Calculated properties

VMoS3Te in P3m1 / HSE06+D3(BJ) (remark: doubtful) / calculated bandgap 0.3 eV